First-principles data

Formula, Space group, Case, Theory, Work function [eV]
Sc-Pt-Zn compound ScPt6Zn, P4/mmm, (112) slab, DFT (r2SCAN), 4.96
Zr6ON2 (010) surface, Pnnm, -, DFT (r2SCAN), 3.30
TiNb2Co2NiSi3, Pnma, "(111) surface, no spin", DFT (r2SCAN), 4.28
OsPt2, Immm, (010) surface, DFT (r2SCAN), 5.42
W2Fe2GaSb, I-42d, "(110) surface, no spin", r²SCAN+rVV10, 4.65
CsRbPdGe2, P-1, (010) surface, DFT (PBEsol), 1.62
zirconium germanide (ZrGe), Cmcm, (111) slab, DFT (r2SCAN), 4.12
Rb-Cu-Au compound RbCuAu4, Cmmm, (010) slab, DFT (r2SCAN), 2.27
Mn-Ni-Pt compound MnNi2Pt3, P-3m1, (0001) slab, DFT (r2SCAN), 4.83
Li-Rh-In compound LiRh4In5, P4/m, (210) slab, r²SCAN+rVV10, 4.25
Er2RhSi2B (011) surface, Fddd, -, r²SCAN+rVV10, 4.12
Ta6Ni16Ga4Ge3, I4/mmm, "(110) surface, no spin", DFT (r2SCAN), 4.68
KSnP, P63mc, (10-10) surface, DFT (r2SCAN), 2.83
V-W-Ru compound V6WRu, I4/mmm, (100) slab, DFT (r2SCAN), 4.77
ZrTiN2, R-3m, (10-14) surface, DFT (r2SCAN), 2.36
tantalum tin nitride (Ta9Sn3N4), P6_3/mcm, (0001) slab, DFT (PBEsol), 4.69
hafnium germanide (Hf3Ge), P4_2/n, (111) slab, DFT (r2SCAN), 3.99
thorium technetium cobalt silicide (Th2Tc3CoSi4), Ccce, "(130) slab, no spin", DFT (r2SCAN), 3.97
LaIr2B2, Fddd, (111) surface, DFT (r2SCAN), 2.59
uranium hafnium carbide (U3Hf5C8), C2/m, (001) slab, DFT (PBEsol), 2.42
cobalt nickel silicide (CoNi3Si8), Pm-3m, "(111) slab, no spin", DFT (r2SCAN), 4.83
Ho2Pt, Pnma, (011) surface, DFT (PBEsol), 2.95
Hf-Al compound Hf2Al, P6_3/mmc, (10-10) slab, DFT (r2SCAN), 3.67
Ru-Ir-Zn compound RuIrZn6, P-3m1, (0001) slab, DFT (r2SCAN), 4.69